DFT results

Task: estimate the HSE06 with spin–orbit coupling result for Sn3TeS8 (R-3m).
Answer: Seebeck coefficient along a at zero doping and T = 600 K -186 μV/K, Seebeck coefficient along a at zero doping and T = 900 K -138 μV/K, intrinsic Seebeck coefficient along the c axis at 600 K -558 μV/K and intrinsic Seebeck coefficient along the c axis at 900 K -390 μV/K

Task: estimate the HSE06 with spin–orbit coupling result for n-type carriers in BiS2 (P21, no. 4).
Answer: Seebeck coefficient (1e+18 cm⁻³ doping, 900 K) -515 μV/K, Seebeck coefficient (1e+19 cm⁻³ doping, 900 K) -374 μV/K, Seebeck coefficient (1e+20 cm⁻³ doping, 900 K) -202 μV/K and Seebeck coefficient (1e+21 cm⁻³ doping, 900 K) -89 μV/K

Task: estimate the r2SCAN result for Sr2RhF8 (C2/m).
Answer: closest Rh–F contact distance 1.88 Å and closest Sr–F contact distance 2.39 Å

Task: estimate the r2SCAN result for Rh2Sb (Pnma, no. 62).
Answer: electron–phonon mass-enhancement parameter λ 0.35, relative contribution of the three lowest phonon branches to λ 18 %, superconducting Tc 0.00 K, anisotropic Tc 0.10 K, Sommerfeld constant γ including the electron-phonon factor (1 + λ) 5.5 mJ/(K² mol of formula units) and N(EF) for both spins 0.57 per eV per atom

Q: What does r2SCAN give for Ga4MgO7 (C2/c, no. 15)?
A: The strongest IR peak position is 570 1/cm, the maximum IR mode intensity is 1169 km/mol, the total integrated IR intensity is 6810 km/mol and the maximum polar-mode LO frequency ωLO is 824 1/cm.

Task: estimate the r2SCAN+rVV10 and r2SCAN result for Cd2TeSe (P-4m2).
Answer: elastic tensor component C11 71.8 GPa, elastic tensor component C12 30.5 GPa, elastic tensor component C13 42.6 GPa, elastic tensor component C33 57.4 GPa, elastic tensor component C44 19.4 GPa and elastic tensor component C66 8.1 GPa

Q: What does r2SCAN give for BaYZn3GaO7 (P63mc) (remark: has imaginary modes)?
A: The phonon ω_min (imaginary modes negative) is -70 1/cm and the maximum phonon frequency is 685 1/cm.

Task: estimate the r2SCAN result for K3VO2(SO4)2 (P21) (remark: signs depend on the cell's orientation).
Answer: piezoelectric strain coefficient d34 -0.7 pC/N and piezoelectric strain coefficient d36 -8.7 pC/N

Q: What does r2SCAN give for SrYCuSe3 (Cmcm) (remark: has imaginary modes)?
A: The phonon ω_min (imaginary modes negative) is -18 1/cm, the maximum phonon frequency is 230 1/cm and the highest Γ-point LO phonon wavenumber is 230 1/cm.

Q: What does r2SCAN with spin–orbit coupling give for Ga2Ag2TeS3 (C2, no. 5)?
A: The ratio of electrical conductivity to relaxation time along the highest-conductivity axis at 900 K without doping is 0.0028 ×10¹⁸ per Ω m s, the second-largest principal value of intrinsic σ/τ at 900 K is 0.0025 ×10¹⁸ per Ω m s and the σ/τ (no doping, third principal direction, T = 900 K) is 0.0024 ×10¹⁸ per Ω m s.

Task: estimate the r2SCAN result for TaLaBa2O6 (C2/m, no. 12) (remark: without LO-TO splitting).
Answer: top zone-centre optical mode 784 1/cm

Task: estimate the r2SCAN+rVV10 result for ZnRb4Sb2 (R-3m, no. 166) (at 300 K).
Answer: lattice thermal conductivity along the a axis 0.84 W m-1 K-1, b-direction phonon thermal conductivity kph 0.84 W m-1 K-1 and lattice thermal conductivity along [001] 0.66 W m-1 K-1